Calculated properties

r²SCAN predicts that TiWMoMn [F-43m] has a reflectance (450 nm) of 59 %, a reflectance (550 nm) of 57 %, a reflectance (633 nm) of 57 % and a reflectance (650 nm) of 57 %. r²SCAN gives CaAu2Bi [Amm2] a reflectance (450 nm) of 59 %, a reflectance (550 nm) of 70 %, a reflectance (633 nm) of 65 % and a reflectance (650 nm) of 63 %. r²SCAN gives Pd3Au2Sn [#65] a reflectance (450 nm) of 49 %, a reflectance (550 nm) of 55 %, a reflectance (633 nm) of 62 % and a reflectance (650 nm) of 62 %. r²SCAN predicts that TaPd6Cu5 [#65] has a reflectance (450 nm) of 64 %, a reflectance (550 nm) of 62 %, a reflectance (633 nm) of 61 % and a reflectance (650 nm) of 62 %. r²SCAN gives HoAl3 [#166] a reflectance (450 nm) of 63 %, a reflectance (550 nm) of 60 %, a reflectance (633 nm) of 58 % and a reflectance (650 nm) of 58 %. r²SCAN gives Y6Ni2Ag [#71] a reflectance (450 nm) of 51 %, a reflectance (550 nm) of 54 %, a reflectance (633 nm) of 58 % and a reflectance (650 nm) of 58 %. r²SCAN gives Mg2ZrRh [#139] a reflectance (450 nm) of 51 %, a reflectance (550 nm) of 53 %, a reflectance (633 nm) of 54 % and a reflectance (650 nm) of 55 %. r²SCAN predicts that HfZrO [#156] has a reflectance (450 nm) of 47 %, a reflectance (550 nm) of 51 %, a reflectance (633 nm) of 52 % and a reflectance (650 nm) of 52 %. r²SCAN predicts that NaCl-type SnS has a reflectance (450 nm) of 58 %, a reflectance (550 nm) of 56 %, a reflectance (633 nm) of 52 % and a reflectance (650 nm) of 52 %. r²SCAN gives NiPt [#63] a reflectance (450 nm) of 64 %, a reflectance (550 nm) of 66 %, a reflectance (633 nm) of 65 % and a reflectance (650 nm) of 65 %. r²SCAN predicts that Y3CuAu2Cd2In [#38] has a reflectance (450 nm) of 49 %, a reflectance (550 nm) of 55 %, a reflectance (633 nm) of 60 % and a reflectance (650 nm) of 59 %. r²SCAN predicts that CaPdAl [Pbcm] has a reflectance (450 nm) of 56 %, a reflectance (550 nm) of 58 %, a reflectance (633 nm) of 60 % and a reflectance (650 nm) of 61 %. r²SCAN predicts that Mo2Rh5Pt [#38] has a reflectance (450 nm) of 72 %, a reflectance (550 nm) of 67 %, a reflectance (633 nm) of 66 % and a reflectance (650 nm) of 66 %. r2SCAN+rVV10 predicts that LaMnC [#129] has a reflectance (450 nm) of 43 %, a reflectance (550 nm) of 47 %, a reflectance (633 nm) of 55 % and a reflectance (650 nm) of 56 %. r²SCAN predicts that Nb4Sn2C [#55] has a reflectance (450 nm) of 49 %, a reflectance (550 nm) of 52 %, a reflectance (633 nm) of 51 % and a reflectance (650 nm) of 51 %. r²SCAN predicts that SrPd2AsP [I4mm] has a reflectance (450 nm) of 46 %, a reflectance (550 nm) of 47 %, a reflectance (633 nm) of 48 % and a reflectance (650 nm) of 46 %. r²SCAN gives Ba2Zn3Al4Sn [#115] a reflectance (450 nm) of 59 %, a reflectance (550 nm) of 56 %, a reflectance (633 nm) of 56 % and a reflectance (650 nm) of 55 %. r²SCAN gives MgTiIn2 [P4/mmm] a reflectance (450 nm) of 62 %, a reflectance (550 nm) of 61 %, a reflectance (633 nm) of 57 % and a reflectance (650 nm) of 57 %. r²SCAN gives TcAuAl2 [#123] a reflectance (450 nm) of 32 %, a reflectance (550 nm) of 47 %, a reflectance (633 nm) of 52 % and a reflectance (650 nm) of 52 %. r²SCAN gives Y4MgAg2Zn [R-3m] a reflectance (450 nm) of 42 %, a reflectance (550 nm) of 46 %, a reflectance (633 nm) of 48 % and a reflectance (650 nm) of 49 %. r²SCAN predicts that Sr3Ga2Si4 [C2/m] has a reflectance (450 nm) of 49 %, a reflectance (550 nm) of 48 %, a reflectance (633 nm) of 46 % and a reflectance (650 nm) of 46 %. r²SCAN gives La2IrAg [Pnma] a reflectance (450 nm) of 49 %, a reflectance (550 nm) of 49 %, a reflectance (633 nm) of 49 % and a reflectance (650 nm) of 50 %. r²SCAN predicts that Zr2CoRu [P4/mmm] has a reflectance (450 nm) of 52 %, a reflectance (550 nm) of 49 %, a reflectance (633 nm) of 49 % and a reflectance (650 nm) of 49 %. r²SCAN predicts that Sc2CuGa3 [Pmm2] has a reflectance (450 nm) of 44 %, a reflectance (550 nm) of 50 %, a reflectance (633 nm) of 54 % and a reflectance (650 nm) of 54 %.